At the r2SCAN meta-GGA level, titanium trialuminide (Al3Ti) (I4/mmm, no. 139) (Al3Ti-type structure) (remark: not checked against measurements; uses lower magnetic states in which it wasn't relaxed) shows a Schottky defect formation energy per formula unit, non-interacting defects of 8.61 eV, an E_f of an antisite pair at infinite separation of 2.68 eV, an aluminum vacancy-interstitial pair formation energy, defects far apart of 4.63 eV and a titanium vacancy-interstitial pair formation energy, defects far apart of 6.32 eV. According to PBEsol ΔSCF on r2SCAN+rVV10 geometries, a C atom (in C2H6Al; bonded to 3 H and Al, and to Al of the surface) of reacted AlMe3 (split into C2H6Al (on Al and N) and CH3 (on Al)) on bare AlN(10-10) (coverage 1.08 per nm²) (remark: its lab check passed, but had no case like this; other products may be lower) has an EB(C 1s) (adsorbate-free surface E_vac = 0, calibrated to one experimental line) of 289.05 eV. At the r2SCAN+rVV10 level, the reaction HfCp(OMe)3 → C8H13HfO3* + H* (by C-H scission; HfCp(OMe)3 = (cyclopentadienyl)trimethoxohafnium) at a full inhibitor layer of acetic acid (bound by AcOH → C2H3O2* + ½ H2; 7.6 per nm²), less one molecule per cell, on bare ruthenium(0001) (1.57 nm² surface unit cell) shows a C–H distance between the reacting atoms in the transition state of 1.66 Å, a H–Ru distance between the reacting atoms in the transition state of 1.61 Å and a C–Ru distance between the reacting atoms in the transition state of 2.29 Å. According to DD-r2SCAN, Cr on Hf's site in monoclinic HfO2 (P21/c) (in its lowest form at each charge) (remark: not checked against measurements) has a (-1/-2) charge transition level above the VBM of 5.13 eV, a pressure coefficient of ε(-1/-2) − EV of 38 meV/GPa and a pressure coefficient of EC − ε(-1/-2) of -30 meV/GPa.